DFT results

| formula | space group | system | theory | remark | result | measured |
|---|---|---|---|---|---|---|
| BN | No. 187 | sheet, 3L | SCAN | - | electron affinity 1.13 eV | BN (cubic, F-43m): electron affinity -0.3 eV |
| NbC | F-43m | - | DFT-PBEsol | - | density of states within about 0.2 eV of the Fermi level 0.493 states/eV per atom; mean Fermi velocity 5.397 10⁵ m/s | - |
| S phase (MgCuAl2) | - | (001) facet, d_slab = 10.6 Å | DFT-PBE | doubtful: it includes the strain energy of another functional's geometry | surface energy 1.36 J/m² | - |
| Zr2CS MAX phase | - | - | DFT-PBEsol | - | energy of formation -1.50 eV per atom | - |
| Nb8C5N | No. 65 | - | PW91 | doubtful: it includes the strain energy of another functional's geometry | energy of formation -0.69 eV per atom | - |
| In3GaAlPAs4 | Cm | - | PET-OMat-S (machine-learned potential) | - | bulk modulus 55 GPa | - |
| CaGaGeH | No. 156 | (11-20) facet, d_slab = 6.2 Å | HSE06@PBE | - | calculated band gap 0.83 eV | - |
| chalcostibite CuSbS2 | Pnma | (100) surface, 6.0 Å film | hybrid DFT (HSE06) | doubtful: the step to a band edge, which was taken from another method's bands, may not hold here | electron affinity 4.77 eV | CuSbS2 (Pnma): electron affinity 3.43 eV (XPS) |
| InS | No. 194 | sheet, 1 ML | PBE+D3(BJ) | - | electron affinity 4.54 eV | - |
| Al6SbP2As3 | No. 157 | - | DFT-PBEsol | - | energy of formation -0.42 eV per atom | - |
| LiAuSn2 | No. 164 | - | DFT (r2SCAN) | - | calculated band gap 0.00 eV | - |
| Ga2Al3Sb5 | No. 160 | (11-20) facet, d_slab = 8.8 Å | DFT-PBE | - | ionization potential 4.72 eV | - |
| NiFe | No. 187 | (11-20) facet, d_slab = 4.9 Å | DFT (r2SCAN) | - | work function 4.23 eV | - |
| TaNbN2 | No. 187 | Bi_Nb defect (site 1 of 2), 1 in every 12 substituted | DFT (LDA) | - | largest spin moment on one atom 0.000 μB | - |
| HfGeO4 | Cmmm | (100) surface, 6.6 Å film | PW91 | doubtful: it includes the strain energy of another functional's geometry | surface energy 0.62 J/m² | - |
| NiH | Fm-3m | (110) surface, 21.1 Å film | revPBE | - | work function 3.97 eV | - |
| wurtzite AlN | P63mc | (10-10) surface, 8.1 Å film | DFT-PBEsol | - | surface energy 2.29 J/m² | - |
| RuPt | No. 12 | - | DFT-PBEsol | - | mean distance from Ru to its 12 nearest neighbours 2.712 Å; mean distance from Pt to its 12 nearest neighbours 2.723 Å | - |
| ZrTaC2 | R-3m | (11-20) surface, 8.0 Å film | DFT-PBE | - | density of states within about 0.2 eV of the Fermi level 0.281 states/eV per atom | - |
| Al2GaAs3 | No. 119 | (100) facet, d_slab = 8.0 Å | DFT-PBEsol | - | calculated smallest direct gap 1.512 eV | - |
| La2MgIn9 | No. 164 | neutral La_i defect, supercell of 36 atoms | r2SCAN+D3(BJ)-ATM | - | density of states within about 0.4 eV of the Fermi level 0.482 states/eV per atom | - |
| Si2CGe | No. 31 | (100) facet, d_slab = 5.2 Å | DFT-PBEsol | - | density of states within about 0.2 eV of the Fermi level 0.455 states/eV per atom | - |
| Cs2PbSnBr5Cl | No. 38 | - | DFT-PBEsol | - | energy of formation -1.41 eV per atom | - |
| ZrNF | No. 216 | (110) facet, d_slab = 3.6 Å | DFT-PBE | - | ionization potential 5.60 eV | - |